{"compound": "trigonal MgPbSe2", "space_group": "P3m1, #156", "method": "rev-vdW-DF2", "formation energy per atom [eV/atom]": -0.8}
{"compound": "tetragonal Pb2GeSiO8", "space_group": "P-4m2, #115", "method": "revPBE+D3(BJ)", "remark": "doubtful: it includes the strain energy of another functional's geometry", "formation energy per atom [eV/atom]": -1.0}
{"compound": "ZrTaSi2", "space_group": "Pmmm", "method": "DFT-PBEsol", "formation energy per atom [eV/atom]": -0.4}
{"compound": "orthorhombic NbSnGe2", "space_group": "Pmm2, #25", "method": "DFT-PBEsol", "formation energy per atom [eV/atom]": 0.4}
{"compound": "rhombohedral FeTiO3", "space_group": "R3c, #161", "experiment": "FeTiO3 (R-3): formation enthalpy = -295.55 kcal/mol (298 K)", "method": "r2SCAN+rVV10", "remark": "doubtful: it includes the strain energy of another functional's geometry", "formation energy per atom [eV/atom]": -2.6}
{"compound": "monoclinic InGa3As3Sb", "space_group": "Cm, #8", "method": "PET-OMat-S+D3(BJ) (machine-learned potential)", "formation energy per atom [eV/atom]": -0.2}
{"compound": "In3GaP3As", "space_group": "Amm2", "method": "DFT-PBEsol", "formation energy per atom [eV/atom]": -0.2}
{"compound": "hexagonal VBiTe4", "space_group": "P-6m2, #187", "method": "PET-OMat-S (machine-learned potential)", "remark": "doubtful: it includes the strain energy of another functional's geometry", "formation energy per atom [eV/atom]": 0.0}
{"compound": "trigonal Al2Rh6Nb3Ti", "space_group": "P-3m1, #164", "method": "LAK", "remark": "doubtful: it includes the strain energy of another functional's geometry", "formation energy per atom [eV/atom]": -0.6}
{"compound": "orthorhombic AgYSTe", "space_group": "Pmm2, #25", "method": "WC", "formation energy per atom [eV/atom]": -1.1}
{"compound": "tetragonal SiO2", "space_group": "I4/mmm, #139", "experiment": "SiO2 (phase not stated): formation enthalpy = -910.9 kJ/mol (298.15 K, solid)", "method": "DFT-PBEsol", "formation energy per atom [eV/atom]": -2.9}
{"compound": "cubic AlCuAgNi", "space_group": "F-43m, #216", "method": "DFT-PBE", "formation energy per atom [eV/atom]": -0.1}
{"compound": "rhombohedral SrAsFeMnO6", "space_group": "R3, #146", "method": "DFT-PBE", "remark": "not the ground state", "formation energy per atom [eV/atom]": -1.6}
{"compound": "Sc2O3", "space_group": "R3m", "experiment": "Sc2O3 (Ia-3): formation enthalpy = -1905 kJ/mol", "method": "DFT-PBE", "remark": "doubtful: it includes the strain energy of another functional's geometry", "formation energy per atom [eV/atom]": -3.5}
{"compound": "tetragonal TaAs2", "space_group": "I4/mmm, #139", "method": "SCAN", "remark": "doubtful: it includes the strain energy of another functional's geometry", "formation energy per atom [eV/atom]": -0.2}
{"compound": "tetragonal InSc2N3", "space_group": "I4/mmm, #139", "method": "DFT-PBE", "formation energy per atom [eV/atom]": -1.1}